DFT results

formula & functional & remark & log₁₀ of the desorption rate coefficient in s⁻¹ at 200 °C & log₁₀ of the desorption rate coefficient in s⁻¹ at 300 °C & log₁₀ of the desorption rate coefficient in s⁻¹ at 400 °C \\
\hline
cyclo[C(CH$_3$)CH$_2$CH$_2$CH$_2$CH$_2$CH](ads) on Mo(110) & detailed balance with unit sticking on r2SCAN+rVV10//rev-vdW-DF2 & the same calculation in rev-vdW-DF2 missed its lab check on binding energies & -1.0 & 2.4 & 4.8 \\